compound & symmetry & system & functional & Cd–O nearest-neighbour bond length for charge 0 [Å] & cadmium displacement from the lattice site in the 0 charge state [Å] & Cd–O nearest-neighbour bond length for charge -1 [Å] & cadmium displacement from the lattice site in the -1 charge state [Å] & Cd–O nearest-neighbour bond length for charge -2 [Å] & cadmium displacement from the lattice site in the -2 charge state [Å] \\
\hline
rutile germanium dioxide & P4_2/mnm, No. 136 & Cd-on-Ge substitution & DFT (r2SCAN) & 2.04 & 0.00 & 2.06 & 0.00 & 2.09 & 0.01 \\